Computed values

Ga2BiI [P3m1, no. 156] / DFT-r2SCAN (remark: doubtful: it includes the strain energy of another functional's geometry) / formation energy -0.04 eV per atom
Hf3TaC4 [R-3m] / DFT-PBE / volume 12.2 Å³ per atom
BaSrTi2O6 [P4/mmm, no. 123] / DFT-PBE (remark: doubtful) / hole mass (harmonic mean over directions) 1.176 m_e
BiSbSe3 [R3m] / DFT (LDA) / formation energy 0.03 eV per atom
InScN2 [P3m1, no. 156] / vdW-DF2 / hole mass (harmonic mean over directions) 0.444 m_e
Li2Ca4ZnCd [R-3m, no. 166], +1.5% (0001) biaxial strain / DFT-PBEsol / strain normal to the (0001) plane -0.891 %
LaCoP3 [C2/m, no. 12] / MACE-MPA-0 (machine-learned potential) / volume 21.1 Å³ per atom
Al7As6Sb [R3m, no. 160] / PET-OMAD-S (machine-learned potential) / volume 23.7 Å³ per atom